First-principles data

## a-GeSe2, one Xe atom, at the bottleneck of one simulation cell, centered 2.5 Å from the nearest atom of the unperturbed glass, shortest guest–host contact Xe···Se 3.16 Å
transition-state theory on r²SCAN+rVV10 results
remark: not checked against measurements; a learned potential made the glass; the top is approximate, as no saddle converged; uncertain by an order of magnitude or more; a real film may be far more permeable
log_10 of the 25 °C dilute-gas permeability through that cell, expressed in mol s⁻¹ m⁻¹ Pa⁻¹: -36.7
log_10 of the 200 °C dilute-gas permeability through that cell, expressed in mol s⁻¹ m⁻¹ Pa⁻¹: -28.5
log_10 of the 400 °C dilute-gas permeability through that cell, expressed in mol s⁻¹ m⁻¹ Pa⁻¹: -24.3

## precursor complex in the gas-phase ligand metathesis of ScBr3 with SiH2Cl2 giving ScHBr2 and SiHBrCl2, singlet state
PW6B95-D3(BJ)//ωB97X-D3(BJ) results
remark: not checked against measurements
ΔH(298 K) relative to separated reactants: -69.4 kJ/mol

## amorphous In-Ga-Zn oxide (In:Ga:Zn = 5:1:3), O atom (bonded to 1 In, 1 Ga and 2 Zn; 3.27 Å from the defect) at interstitial H (charge -1; as a hydroxyl; nearest metals Zn at 2.3 Å, In at 2.6 Å, Ga at 2.8 Å, In at 2.9 Å and Zn at 3.0 Å)
HSE06 on r²SCAN geometries results
remark: such values missed their lab check; a learned potential made the glass; it may ionize in a larger cell; metals trap two of the electrons, and in HSE06 such forms are almost never as stable as charge +1
NQCC C_Q for ¹⁷O: 3.65 MHz

## α-cristobalite SiO2(101) with a single-silanol density of 4.9 nm⁻², band of the rock of CH3 bonded to N (mixed with the antisymmetric deformation of CH3 bonded to N; Si-N stretch of N bonded to two C and Si; the highest in wavenumber of 4 such; one mode per cell) at the reacting site after the step O-H* + SiMe2(NMe2)2 → O-SiMe(NMe2)2* + CH4, supercell cross-section 1.6 nm²
rev-vdW-DF2 results
remark: such values missed their lab check in r2SCAN+rVV10; the product may have lower forms
wave number (harmonic): 1286 cm-1